{"formula": "cubic diamond (C)", "case": "Ni_C defect, charge 0, spin 1, about C3v symmetry, nucleus: Ni with 4 C at 1.76 to 1.77 Å, part of the defect and with the most spin", "xc": "PBEsol on HSE06 geometries", "remark": "transition-metal guests' couplings missed their lab check; much of the isotropic part may be the PAW potential's error; the orbital term is left out, and may be large", "isotropic ⁶¹Ni hyperfine interaction [MHz]": 10.1}
{"formula": "C-type Y₂O₃", "case": "Ni_Y defect, charge -2, spin 1/2, on the Y site with 6 O at a mean 2.28 Å, about C1 symmetry, nucleus: Ni with 3 O at 2.01 to 2.06 Å, part of the defect and with the most spin", "xc": "DFT-HSE06", "remark": "transition-metal guests' couplings missed their lab check; much of the isotropic part may be the PAW potential's error; the orbital term is left out, and may be large", "isotropic ⁶¹Ni hyperfine interaction [MHz]": 150}
{"formula": "anatase TiO₂", "case": "Ni_Ti defect, charge +1, spin 1/2, about Cs symmetry, nucleus: Ni with 6 O at 1.84 to 1.88 Å, part of the defect, 1.84 Å from the atom with the most spin", "xc": "PBEsol on HSE06 geometries", "remark": "transition-metal guests' couplings missed their lab check; a lower, rearranged state exists", "isotropic ⁶¹Ni hyperfine interaction [MHz]": 17.1, "axial nickel-61 hyperfine coupling constant b (convention A∥ = a + 2b) [MHz]": 9.50}